At the HSE06@PBE level, the N(O) defect (next to 2 Hf and 1 Sn) in hafnium tin oxide HfSnO4 in #65 (1-in-16 replacement) shows a computed widest gap near the Fermi level of 2.762 eV, a computed gap between filled and empty levels of 2.762 eV, a net spin moment of the cell of 1 μB and a largest spin moment on one atom of 0.278 μB.